Formula & Case & Theory & Remark & Result \\
\hline
MoCl$_5$* → MoCl$_4$* + Cl* elementary reaction on Si-terminated Mo$_3$Si ((110) facet) with an Cl precoverage of 7.4 per nm² & periodic surface cell of 1.35 square nanometres & rev-vdW-DF2 & the layer rearranges into a higher form than its reference, and a lower one may exist & Mo-Cl separation at the saddle point for the dissociating bond 3.28 Å; magnitude of the imaginary frequency at the transition state in the rigid-slab approximation 33 cm⁻¹; net Bader charge of the adsorbate at the transition state -1.49 e; E$_{ZPE}$(TS) − E$_{ZPE}$(IS) 0.03 eV \\
reaction Mo((CH3)3CN)2Cl2* + Si* → Mo((CH3)3CN)2Cl* + SiCl* on Mo(110) precovered with 11.4 Si per nm² & periodic surface cell of 1.75 square nanometres & rev-vdW-DF2 & the surface itself rearranges & Mo-Cl separation at the saddle point for the dissociating bond 3.14 Å; d$_{TS}$(Cl-Si), forming bond 2.28 Å; magnitude of the imaginary frequency at the transition state in the rigid-slab approximation 59 cm⁻¹; net Bader charge of the adsorbate at the transition state -1.58 e; E$_{ZPE}$(TS) − E$_{ZPE}$(IS) -0.01 eV \\